| Crystal | Space group | Case | Method | Result |
|---|---|---|---|---|
| beta-gallium monosulfide | - | calculated at 300 K | r2SCAN+rVV10 | median heat-carrier speed in the least thermally conductive direction 1.2 km s⁻¹; median lifetime of heat-carrying phonons along the direction of lowest thermal conductivity 67 ps |
| Y$_{4}$C$_{7}$ | P2$_{1}$/c, no. 14 | calculated at 300 K | DFT-r2SCAN | median heat-carrier speed in the least thermally conductive direction 2.2 km s⁻¹; median lifetime of heat-carrying phonons along the direction of lowest thermal conductivity 18 ps |
| Ba2GaSnAs | P21/m | at 300 K | r2SCAN+rVV10 | median group velocity of heat-carrying phonons along the direction of highest thermal conductivity 1.4 km s⁻¹; median lifetime of phonons carrying heat along the best-conducting direction 12 ps |
| Ge$_{2}$S$_{3}$ | Pnma, no. 62 | calculated at 300 K | r2SCAN+rVV10 | median group velocity of heat-carrying phonons along the direction of highest thermal conductivity 2.2 km s⁻¹; median lifetime of phonons carrying heat along the best-conducting direction 5.3 ps |